niobium oxide trifluoride (NbOF$_{3}$) (Cmcm) by r2SCAN+rVV10 => rms displacement along one axis at 298 K (Nb) 0.075 Å, rms displacement along one axis at 298 K (O) 0.100 Å, rms displacement along one axis at 298 K (F) 0.125 Å
B$_{8}$O (Cm) by r2SCAN => electron polaron mass 1.3 m_e
silver tetrathioarsenate (Ag$_{3}$AsS$_{4}$) (Pmn2$_{1}$) by GW (G₀W₀@r2SCAN) => calculated band gap 1.75 eV
1L-bismuth tellurochloride/1L-molybdenum ditelluride by r2SCAN+rVV10 with HSE06 band edges (remark: unreliable, as it has next to no gap) => electron barrier from the lower sheet into the upper -2.066 eV